NaNd(SO₄)₂·H₂O (space group P3₁21) by r²SCAN -> average Bader charge of Na 0.92 e, average Bader charge of Nd 2.38 e, average Bader charge of H 0.63 e, average Bader charge of S 4.09 e, average Bader charge of O -1.41 e
Nb₂PTe₂ (space group R3̄m) by r²SCAN+rVV10 -> average Bader charge of Nb 1.31 e, average Bader charge of P -1.55 e, average Bader charge of Te -0.53 e
ZrF₄ (space group I4₁/amd) by r²SCAN -> average Bader charge of Zr 2.90 e, average Bader charge of F -0.73 e
Sc₄FeRh (space group C2/c) by r²SCAN -> average Bader charge of Sc 1.28 e, average Bader charge of Fe -2.19 e, average Bader charge of Rh -2.93 e